Simulation summary

| Crystal | Symmetry | lab value | Theory | Result |
|---|---|---|---|---|
| Sc4Ni7Si6 | Im-3m | - | r2SCAN | crystal density 5.47 g/cm³; E_hull (compound itself excluded from the hull) 57 meV atom⁻¹; cohesive energy per atom 5.27 eV per atom; DOS(E_F) 0.69 per eV per atom |
| ordered In0.5Al0.5N | Pmc21, No. 26 | - | r2SCAN | crystal density 5.52 g/cm³; E_hull (compound itself excluded from the hull) 39 meV atom⁻¹; cohesive energy per atom 4.72 eV per atom |
| Si2Se | P21212, No. 18 | - | r2SCAN+rVV10 | crystal density 3.39 g/cm³; E_hull (compound itself excluded from the hull) 157 meV atom⁻¹; cohesive energy per atom 4.21 eV per atom |
| rock-salt HfC | - | density = 12.67 g/cm³ (rock salt, theoretical density), cohesive energy = 380 kcal/mol | r2SCAN | crystal density 12.66 g/cm³; E_hull (compound itself excluded from the hull) -80 meV atom⁻¹; cohesive energy per atom 8.12 eV per atom; DOS(E_F) 0.11 per eV per atom |
| SrY2O4 | Pnma | density = 5.28 g/cm³ (polycrystal, 298 K, 98.8% dense, geometric measurement) | r2SCAN+rVV10 | crystal density 5.40 g/cm³; E_hull (compound itself excluded from the hull) -20 meV atom⁻¹; cohesive energy per atom 6.82 eV per atom |
| ordered Mg0.25Hg0.5Cd0.25S | I-42m, No. 121 | - | r2SCAN | crystal density 5.54 g/cm³; E_hull (compound itself excluded from the hull) 29 meV atom⁻¹; cohesive energy per atom 2.65 eV per atom |
| YNiO3 | Pnma, No. 62 | - | r2SCAN | crystal density 6.19 g/cm³; E_hull (compound itself excluded from the hull) -50 meV atom⁻¹; cohesive energy per atom 5.98 eV per atom; DOS(E_F) 0.11 per eV per atom |
| Mg3Ni4Al2 | P-3m1 | - | r2SCAN | crystal density 5.00 g/cm³; E_hull (compound itself excluded from the hull) 92 meV atom⁻¹; cohesive energy per atom 3.74 eV per atom; DOS(E_F) 0.39 per eV per atom |
| V7Pd | I4/mmm, No. 139 | - | r2SCAN | crystal density 7.20 g/cm³; E_hull (compound itself excluded from the hull) 9 meV atom⁻¹; cohesive energy per atom 4.69 eV per atom; DOS(E_F) 0.80 per eV per atom |
| CdGaSbTe | Pmn21 | - | r2SCAN | crystal density 5.63 g/cm³; E_hull (compound itself excluded from the hull) 31 meV atom⁻¹; cohesive energy per atom 2.55 eV per atom |
| HfTa2C3 | P-3m1, No. 164 | - | r2SCAN | crystal density 13.85 g/cm³; E_hull (compound itself excluded from the hull) -2 meV atom⁻¹; cohesive energy per atom 8.36 eV per atom; DOS(E_F) 0.24 per eV per atom |
| Pd4Ga3Ge | R3, No. 146 | - | revTPSS | crystal density 10.05 g/cm³; DOS(E_F) 0.21 per eV per atom |